DFT results

Crystal, Space group, Functional, Mean atomic volume [Å³ per atom]
Sn2BO3Br, P321, TPSS, 20
AuO, P42/mmc, HSE06, 15
HfPt2O6, P-31m, r²SCAN, 11
LiAu5Al, P4/mmm, PET-OMat-S (machine-learned potential), 18